Computed values

Compound & Case & Theory & Remark & Result \\
\hline
(110) surface of germanium with every outermost atom terminated by a single hydrogen atom & etch step (*Ge)(*GeH)GeF2 + HF(g) + H2O(g) → (*GeH)GeF3 + *GeH + H2O(g) (HF breaking the Ge-Ge back bond, with H2O as the proton's relay; once the site has reacted with 1 HF), cell area 1.36 nm² & HSE06-D3(BJ)//r2SCAN+rVV10 with a ωB97M-V cluster correction & not checked against measurements; a better way to the gas may need less; other bonds change too & desorption energy E$_{des}$ of the volatile product 0.34 eV \\
NiAl(110) with 1.1 Br per nm² on its terrace & etch step *Ni + *Br → NiBr(g) (the Ni is an adatom, and takes Br from the terrace), 0.92 nm² cell & rev-vdW-DF2//r2SCAN+rVV10 & not checked against measurements; its electronic state is in doubt; the open-shell product is less sure & desorption energy of the product molecule 3.62 eV \\
NH$_{2}$/NH-terminated β-Si$_{3}$N$_{4}$(0001) (6.0 NH$_{2}$/nm², 6.0 NH/nm²) & etch step (*N)SiF3 + SF4(g) → *N(SF3) + SiF4(g) (SF4 breaking the last Si-N back bond; once the site has reacted with 2 HF; the site also has a dative bond), cell area 1.50 nm² & HSE06-D3(BJ)//r2SCAN+rVV10 with a ωB97M-V cluster correction & not checked against measurements; a better way to the gas may need less; other bonds change too; the reference surface relaxed to a lower form & desorption energy E$_{des}$ of the volatile product 0.33 eV \\
InN(000$\bar{1}$):H & reaction In(CH3)3(g) + H* → In(CH3)2* + CH4(g) (exchange with a surface group; the molecule's C atom bonds to the surface group's H atom, and the rest of the molecule stays on the surface) at a surface N atom, 3/4 ML H, 1.30 nm² supercell & rev-vdW-DF2//r2SCAN+rVV10 & not checked against measurements; includes a rearrangement after desorption & desorption energy E$_{des}$ (gaseous product) -0.23 eV \\
clean (110) face of SnO$_{2}$ in the tetragonal rutile structure & etch step *OH + *OH → *O + H2O(g) (H2O forming from OH and a neighbouring OH; once the site has reacted with 2 HCl), cell area 1.29 nm² & rev-vdW-DF2//r2SCAN+rVV10 & not checked against measurements; a better way to the gas may need less; sensitive to the slab's thickness & desorption energy E$_{des}$ of the volatile product 1.75 eV \\
α-quartz SiO2(0001) with 9.7 geminal silanols per nm² & etch step (*O)2SiF2 + HCl(g) + NH3(g) → (*O)SiClF2 + *OH + NH3(g) (HCl breaking the Si-O back bond, with NH3 as the proton's relay), 1.44 nm² cell & RPBE//r2SCAN+rVV10 & not checked against measurements; a better way to the gas may need less & desorption energy E$_{des}$ of the volatile product 0.03 eV \\
Ta(110) with 0.8×10¹⁴ Br/cm² on its terrace & etch step *Ta + *Br → TaBr(g) (the Ta is an adatom, and takes Br from the terrace), 1.23 nm² supercell & RPBE//r2SCAN+rVV10 & not checked against measurements; its electronic state is in doubt; the open-shell product is less sure; the product is barely a minimum & desorption energy of the product molecule 5.67 eV \\
uncovered monoclinic WO$_{3}$ (001) & etch step *OH + *OH → *O + H2O(g) (H2O forming from OH and a neighbouring OH; once the site has reacted with 2 HF), 1.08 nm² supercell & HSE06-D3(BJ)//r2SCAN+rVV10 & not checked against measurements; a better way to the gas may need less & desorption energy of the product molecule 2.02 eV \\
hydroxylated anatase TiO$_{2}$(001), with 4.7 terminal OH per nm² & etch step *Ti + *OH + HI(g) → *Ti-I + H2O(g) (HI turning OH into H2O), 1.28 nm² supercell & rev-vdW-DF2//r2SCAN+rVV10 & not checked against measurements; a better way to the gas may need less & desorption energy of the product molecule 1.61 eV \\
AlN(10$\bar{1}$0) with NH$_{2}$ and H coadsorbed on all surface Al and N sites, respectively (one per site) & reaction N-AlMeCl* + H → N-AlMe* + HCl (ligand's removal by a hydrogen atom; following N-H* + AlMe2Cl → N-AlMeCl* + CH4; the grafted Al is bonded to one N and one NH2 of the surface), cell area 0.93 nm² & RPBE//r2SCAN+rVV10 & not checked against measurements; includes a rearrangement after desorption & desorption energy of the gaseous byproduct -0.66 eV \\
hydroxylated α-Al$_{2}$O$_{3}$ substrate, (0001) face, bridging OH site density 15.3 nm⁻² & reaction O-H* + Ta(NtBu)(NEt2)3 → O-Ta(NtBu)(NEt2)2* + HNEt2 (first ligand exchange), 1.37 nm² supercell & r2SCAN+rVV10 & not checked against measurements; includes a rearrangement after desorption & desorption energy E$_{des}$ (gaseous product) -0.60 eV \\
hydroxylated m-ZrO$_{2}$($\bar{1}$11) (2.3 terminal OH, 2.3 bridging OH and 2.3 H$_{2}$O per nm²) & reaction O-H* + ZrCp(NMe2)3 → O-Zr(C5H5)(NMe2)2* + HNMe2 (first ligand exchange), 1.33 nm² supercell & r2SCAN+rVV10 & not checked against measurements; includes a rearrangement after desorption & desorption energy E$_{des}$ (gaseous product) -0.29 eV \\
Si(100)-(2×1), with one H on each dimer atom & reaction Si-H* + Sn(iPr)(NMe2)3 → Si-Sn(iPr)(NMe2)2* + HNMe2 (ligand exchange on a hydrogen-ended surface), 1.18 nm² cell & r2SCAN+rVV10 & not checked against measurements; includes a rearrangement after desorption & desorption energy of the gaseous byproduct -0.26 eV \\
adsorbate-free IrO$_{2}$(110) & etch step *Ir + *OH + HF(g) → *Ir-F + H2O(g) (HF turning OH into H2O; once the site has reacted with 1 HF), 1.20 nm² supercell & r2SCAN+rVV10 & not checked against measurements; a better way to the gas may need less; a structure isn't fully relaxed; other bonds change too & desorption energy of the product molecule 2.71 eV \\
NH$_{2}$/OH/NH-terminated a-Si$_{2}$N$_{2}$O (1.7, 3.4 and 3.4 groups/nm², respectively) & etch step (*N)(*O)2Si(NH2) + HF(g) + H2O(g) → (*N)(*O)SiF(NH2) + *OH + H2O(g) (HF breaking the Si-O back bond, with H2O as the proton's relay), cleavage of the 1.63 Å bond of the Si initially coordinated by O at 1.63 and 1.64 Å and N at 1.71 and 1.72 Å, cell area 1.18 nm² & rev-vdW-DF2//r2SCAN+rVV10 & not checked against measurements; a better way to the gas may need less; its edge-sharing tetrahedra may be unusually reactive; one patch of a glass that a learned potential made; one site of one small amorphous model; the surface is metastable, as it has a lower form & desorption energy E$_{des}$ of the volatile product 0.91 eV \\
Rh(111) with 1.0×10¹⁴ F/cm² on its terrace & etch step *RhF3 + *F → RhF4(g) (the Rh is an adatom, and takes F from the terrace), 0.99 nm² supercell & RPBE//r2SCAN+rVV10 & not checked against measurements; its electronic state is in doubt; r2SCAN+rVV10's magnetism here may be an artefact; the open-shell product is less sure & desorption energy of the product molecule 2.25 eV; desorption energy of the gas-phase product from its most stable adsorbed configuration found 2.42 eV \\